First-principles data

formula & space group & method & onset of direct absorption at 1 per μm [eV] & calculated onset above band gap [eV] & onset of direct absorption at 10 per μm [eV] & direct absorption at 589 nm [per μm] & efficiency of an ideal solar cell 0.5 μm thick by direct absorption [%] \\
\hline
C8H10O4 & P21/c & r2SCAN+rVV10 shifted to the HSE06 gap & 2.87 & 0.00 & 2.91 & 0.00 & 6.1 \\
C7H8ClNO2 & P21/c & r2SCAN+rVV10 shifted to the HSE06 gap & 4.56 & 0.09 & 4.68 & 0.00 & 0.0 \\
C$_{12}$H$_{11}$N$_3$O$_3$ & P-1 & r2SCAN+rVV10 shifted to the HSE06 gap & 3.59 & 0.09 & 3.65 & 0.00 & 0.9 \\
KCaNpCl$_6$ & P-31c & r2SCAN+rVV10 shifted to the HSE06 gap & 4.92 & 1.09 & 5.24 & 0.00 & 0.0 \\
Li$_2$CuTaSe$_4$ & P-42m & r2SCAN+rVV10 shifted to the HSE06 gap & 3.20 & 0.43 & 3.64 & 0.00 & 2.3 \\
C$_6$H$_6$AgLiN$_4$ & P2$_1$/c & r2SCAN+rVV10 shifted to the HSE06 gap & 4.56 & 0.03 & 4.60 & 0.00 & 0.0 \\
RbV(HPO3)2 & Cmc21 & r2SCAN+U shifted to the HSE06 gap & 3.29 & 0.35 & 5.16 & 0.00 & 2.5 \\
thortveitite-type calcium pyroarsenate & - & r2SCAN shifted to the HSE06 gap & 5.79 & 0.09 & 6.75 & 0.00 & 0.0 \\
LiMg$_2$TcN$_4$ & Pmn2$_1$ & r2SCAN shifted to the HSE06 gap & 3.26 & 0.09 & 3.31 & 0.00 & 2.4 \\
bismuth triborate (BiB$_3$O$_6$) & Pca2$_1$ & r2SCAN shifted to the HSE06 gap & 5.51 & 0.14 & 5.74 & 0.00 & 0.0 \\
kieserite (MgSO$_4$·H$_2$O) & - & r2SCAN shifted to the HSE06 gap & 8.97 & 1.30 & 9.70 & 0.00 & 0.0 \\
FeAl$_2$Se$_4$ & I-4 & r2SCAN shifted to the HSE06 gap & 3.02 & 0.14 & 4.43 & 0.00 & 2.9 \\
Sr4CaFe2O6S2 & P-4m2 & r2SCAN shifted to the HSE06 gap & 3.77 & 0.07 & 3.87 & 0.00 & 0.4 \\
Pa$_2$PoO$_7$ & R-3m & r2SCAN shifted to the HSE06 gap with spin–orbit coupling & 3.86 & 0.35 & 3.89 & 0.00 & 0.1 \\
Na$_2$PtBr$_4$ & I4/mmm & r2SCAN+rVV10 shifted to the HSE06 gap & 3.39 & 0.69 & 4.66 & 0.00 & 2.0 \\
Li$_2$MnHfO$_4$ & I-4m2 & r2SCAN+U shifted to the HSE06 gap & 4.35 & 0.90 & 4.78 & 0.00 & 0.0 \\
NaCa$_3$RuO$_6$ & R-3c & r2SCAN shifted to the HSE06 gap & 2.86 & 0.03 & 2.99 & 0.00 & 5.7 \\
Li$_3$VSiO$_4$(CO$_3$) & P2$_1$/m & r2SCAN+U shifted to the HSE06 gap & 3.43 & 0.01 & 5.57 & 0.00 & 0.6 \\
RbAg$_2$BiCl$_6$ & R3 & r2SCAN shifted to the HSE06 gap with spin–orbit coupling & 3.02 & 0.06 & 3.80 & 0.00 & 4.1 \\
BaGa$_2$HfCl$_8$ & P2/m & r2SCAN+rVV10 shifted to the HSE06 gap & 3.75 & 0.31 & 3.84 & 0.00 & 0.4 \\
K2O2 & Immm & r2SCAN shifted to the HSE06 gap & 4.18 & 0.27 & 5.51 & 0.00 & 0.0 \\
BaZn(SeO$_3$)$_2$ & P2$_1$/c & r2SCAN shifted to the HSE06 gap & 5.80 & 0.07 & 5.87 & 0.00 & 0.0 \\
C$_9$H$_5$N$_3$ & P2$_1$/c & r2SCAN+rVV10 shifted to the HSE06 gap & 3.14 & 0.01 & 3.21 & 0.00 & 3.2 \\
CsRb2HTe & P4/mmm & r2SCAN+rVV10 shifted to the HSE06 gap & 3.28 & 0.19 & 3.57 & 0.00 & 2.2 \\
beryllium selenide (BeSe) & P4$_2$/mnm & r2SCAN shifted to the HSE06 gap & 4.87 & 1.13 & 5.51 & 0.00 & 0.0 \\
RbTlI$_2$ & R-3m & r2SCAN shifted to the HSE06 gap with spin–orbit coupling & 3.50 & 0.07 & 3.87 & 0.00 & 1.3 \\
CsK$_2$LaBr$_6$ & R3 & r2SCAN+rVV10 shifted to the HSE06 gap & 5.89 & 0.07 & 5.95 & 0.00 & 0.0 \\
Cs$_3$CmSb$_2$O$_6$ & P-3m1 & r2SCAN shifted to the HSE06 gap & 3.73 & 0.08 & 4.13 & 0.00 & 0.4 \\
KSrCoCl5 & C2/c & r2SCAN+U+rVV10 shifted to the HSE06 gap & 4.81 & 0.05 & 5.85 & 0.00 & 0.0 \\
Fr5RbH6 & C2/m & r2SCAN+rVV10 shifted to the HSE06 gap & 2.89 & 0.02 & 3.64 & 0.00 & 5.9 \\
KNaTl$_2$I$_4$ & P2/m & r2SCAN+rVV10 shifted to the HSE06 gap & 3.86 & 0.35 & 4.47 & 0.00 & 0.5 \\
MgGaIO6 & P-31c & r2SCAN shifted to the HSE06 gap & 4.60 & 0.26 & 5.42 & 0.00 & 0.0 \\